Computed values

## AsTe5 (space group Cmmm, no. 65)
r2SCAN+rVV10 results
total magnetic moment per atom: 0.00 μB per atom

## beta-Y5Mg24
r2SCAN results
remark: the magnetic order is undecided
total magnetic moment per atom: 0.02 μB per atom

## Rb2Se2 (space group P-62m, no. 189)
r2SCAN+rVV10 results
total magnetic moment per atom: 0.00 μB per atom

## LaHf2F11 (space group Ibam, no. 72)
r2SCAN results
total magnetic moment per atom: 0.00 μB per atom

## ScHf2B6 (space group P6/mmm)
r2SCAN results
total magnetic moment per atom: 0.00 μB per atom

## Y2Zn5Si (space group Cmcm, no. 63)
r2SCAN+rVV10 results
total magnetic moment per atom: 0.00 μB per atom

## Mg16TiGe7Si8N32 (space group Cm, no. 8)
r2SCANh results
total magnetic moment per atom: 0.00 μB per atom

## Hf24Ge7O60(CO4) (space group P-42m, no. 111)
r2SCAN results
total magnetic moment per atom: 0.00 μB per atom